Computed values

[scalar-relativistic CCSD(T)] isolated Co⁰–Rh⁰ atom pair, lowest-energy electronic solution found, head-on encounter, energy as ECM (remark: not checked against measurements): distance of closest approach (at 100 eV) = 1.019 Å, distance of closest approach (at 300 eV) = 0.806 Å, distance of closest approach (at 1000 eV) = 0.603 Å, distance of closest approach (at 3000 eV) = 0.4281 Å
[PBEsol ΔSCF on r2SCAN+rVV10 geometries] wurtzite ZnO(10-10) bearing 11.9 F per nm² after fluorination, surface O atom (bonded to Zn, and to Mo of the adsorbate; 0.9 Å above the adsorbate-free surface's top heavy atom) beside intact adsorbed MoF6, adsorbate coverage of 0.75 per nm² (remark: its lab check passed, but had no case like this; the surface is metastable, as it has a lower form; partly dissociated, with a bond stretched by over 18%; at best metastable, as a reacted form is lower; a bond of the surface opens; less sure, as electrons probably drifted into a level that the hole pulls down): core-level O 1s binding energy (from the vacuum level of the adsorbate-free surface, calibrated to one measured line) = 538.40 eV, core-level O 1s binding-energy shift (relative to the substrate's own line) = 1.21 eV
[HSE06 ΔSCF on HSE06+D3(BJ) geometries] amorphous HfO2 on monolayer WSe2, added Cl atom (bonded to 2 Hf at 2.47 to 2.64 Å with an angle of 92°; 0.9 Å into the amorphous HfO2 from the interface) at an O dangling bond (backed by two Hf) with Cl in place of the O (charge 0; 0.9 Å into the amorphous HfO2 from the interface) in a stack (remark: atoms' shifts narrowly missed their lab check; one small model of the interface): core-level Cl 2p3/2 binding energy (from the valence band maximum of monolayer WSe2, calibrated to one measured line) = 198.04 eV
[r2SCAN ΔSCF on r2SCAN+rVV10 geometries] AlN(0001) with 3/4 ML of F (1 ML = one per top-layer Al atom), surface Al atom (bonded to 3 N, and to N of the adsorbate; 1.6 Å below the adsorbate-free surface's top heavy atom; one of 2 alike) beside intact adsorbed Hf(NMe2)4, adsorbate coverage of 1.00 per nm² (remark: its lab check passed, but had no case like this; the slab has an unscreened polarization field; partly dissociated, with a bond stretched by over 18%; the slab's own field lowers the top's lines by roughly 0.55 eV against the substrate's; its calibration, in a metal, may not carry over; a bond of the surface opens): core-level Al 2p3/2 binding energy (from the vacuum level of the adsorbate-free surface, calibrated to one measured line) = 80.09 eV
[r2SCAN on HSE06 geometries] Ge, cobalt substitutional, at the measured lattice, charge -2, spin 3/2, about Td symmetry, nucleus: Ge with 4 Ge at 2.44 to 2.45 Å, 6.18 Å from the atom with the most spin, mean of 12 alike (remark: the isotropic part lacks core polarization): isotropic ⁷³Ge hyperfine coupling a = -3.86 MHz, axial ⁷³Ge hyperfine coupling b (A∥ = a + 2b) = -0.25 MHz
[r2SCAN molecular dynamics] Si0.5Ge0.5(100)-(2×1), with one H on each dimer atom, then modified (added O: 0.8 per nm²), recoil ejection of SiH from the surface, kick along the outward normal to the group SiH as a whole, which has 1 Si-Si, 1 Si-Ge and 1 Si-O bonds to the surface and whose Si lies 1.38 Å below the highest atom, 1.22 nm² cell at 0 K, one trajectory after a recoil of 11.85 eV: magnetic moment within the SiH's atomic spheres (at 6.12 fs) = 0.00 μB, magnetic moment within the SiH's atomic spheres (at 12.2 fs) = 0.00 μB, magnetic moment within the SiH's atomic spheres (at 20.71 fs) = 0.19 μB, magnetic moment within the SiH's atomic spheres (at 29.8 fs) = 0.08 μB, magnetic moment within the SiH's atomic spheres (at 42.01 fs) = 0.09 μB, magnetic moment within the SiH's atomic spheres (at 57.04 fs) = 0.20 μB
[r2SCAN with a full core hole] amorphous In-Zn-O with In:Zn = 1:1, O atom (neighbours Zn at 1.97 Å (which has 4 O), In at 2.09 Å (4 O), In at 2.16 Å (6 O), Zn at 2.23 Å (4 O); 2.84 Å from the defect) at an O vacancy (charge 0; the missing O was bonded to 3 In; nearest metals In at 2.0 Å, In at 2.3 Å, In at 2.6 Å, Zn at 3.2 Å and Zn at 3.3 Å), spectrum broadened by 1 eV, photon energies calibrated using the experimental ZnO peak (remark: not checked against measurements; a learned potential made the glass; it may ionize in a larger cell): peak cross-section of the O K-edge absorption (1st of 4 peaks) = 1.03 Mb, peak cross-section of the O K-edge absorption (2nd of 4 peaks) = 0.58 Mb, peak cross-section of the O K-edge absorption (3rd of 4 peaks) = 0.48 Mb, peak cross-section of the O K-edge absorption (4th of 4 peaks) = 0.40 Mb
[DLPNO-CCSD(T)/CBS//B3LYP-D4 plus ωB97M-V/SMD solvation] aqueous cleavage of the Si-H bond in SiH2(SiH3)-H (Si cluster model) by HF with H3O⁺, with 3 extra waters treated explicitly, 1 mol L⁻¹ preassembled etchant, direct pathway involving no adduct (remark: this method missed its lab check): Gibbs energy of the reactant complex relative to the separated reactants (25 °C) = 34.8 kJ/mol, Gibbs energy of the transition state relative to the separated reactants (Si-F forms, Si-H breaks and 3 H transfers, 25 °C) = 108.9 kJ/mol, Gibbs energy of the product complex relative to the separated reactants (25 °C) = -45.3 kJ/mol
[GGA-PBEsol] hydroxylated α-cristobalite SiO2(101) (single silanols, 4.9 OH/nm²), band of the O-H stretch of hydrogen-bonded OH bonded to Si (one mode per cell) at the reacting site after the step Zr-O-H* + HfCl4 → Zr-O-HfCl3* + HCl (earlier: ZrCl4 binds at O-H and loses Cl as HCl, then H2O replaces the grafted group's Cl with OH, releasing HCl (three times)), in-plane cell area of 1.6 nm² (remark: the product may have lower forms): mean length of the stretching bonds = 0.992 Å
[r2SCAN on HSE06 geometries] h-BN (space group #194), missing boron atom paired with a carbon-for-nitrogen substitution, at the measured lattice, charge -1, spin 1/2, about C1 symmetry, nucleus: B with 2 N at 1.40 to 1.45 Å and 1 C at 1.56 Å, 1.56 Å from the atom with the most spin (remark: a lower, rearranged state exists): quadrupole coupling eQVzz/h of ¹¹B = 4.02 MHz, net spin on the atom (in its Voronoi cell) = 0.063 electrons
[binary-encounter-Bethe (BEB) theory on Hartree-Fock orbitals with an ωB97M-V threshold] gaseous Sn(OH)(OiPr), name: hydroxo(isopropoxo)tin (remark: this method missed its lab check): peak total electron-impact ionization cross section = 14.7 Å²
[HSE] baddeleyite (ZrO2), hafnium-for-zirconium substitution paired with a gallium-for-zirconium substitution, charge 0, spin 1/2, about C1 symmetry, nucleus: Ga with 6 O at 1.91 to 2.17 Å, part of the defect, 2.17 Å from the atom with the most spin (remark: a lower, rearranged state exists; the isotropic part lacks core polarization): principal ⁶⁹Ga hyperfine value (smallest in size) = -39.0 MHz, principal ⁶⁹Ga hyperfine value (middle in size) = -39.6 MHz, principal ⁶⁹Ga hyperfine value (largest in size) = -41.4 MHz